Computed values

crystal  space group  theory  result
SrLaPd₅Ge₂  P4/mmm  r²SCAN  shear modulus G 22.8 GPa; elastic modulus 63.4 GPa; Poisson ratio 0.39; mass density 8.64 g cm⁻³; incompressibility K 93.2 GPa; universal elastic anisotropy index 0.70
BaYPd₂  P4/mmm  r²SCAN  N_5d(EF) of Ba in states/(eV·Ba atom) 0.57; N_4d(EF) of Y in states/(eV·Y atom) 0.60; N_4d(EF) of Pd in states/(eV·Pd atom) 0.095